Computed values

GGA-PBEsol gives orthorhombic Ge2N2O (Cmc2_1) (+2% uniaxial strain along [010]) a longest N–X distance (X = first-shell neighbor) of 1.853 Å and an average transverse strain of -0.262 %.
GGA-PBE gives monoclinic Hf2ZrTiN4 (P2/m) (+2% biaxial strain in the (001) plane) a longest N–X distance (X = first-shell neighbor) of 2.294 Å and an ε_zz (z normal to the (001) plane) of -1.522 %.
GGA-PBE gives Hf3AlN (Cmcm) (+0.75% biaxial strain in the (001) plane) a longest N–X distance (X = first-shell neighbor) of 2.266 Å and an ε_zz (z normal to the (001) plane) of -0.537 %.
GGA-PBEsol predicts that monoclinic In2GaAlN4 (Cm) (+2.4% biaxial strain in the (001) plane) has a longest N–X distance (X = first-shell neighbor) of 2.200 Å and an ε_zz (z normal to the (001) plane) of -2.130 %.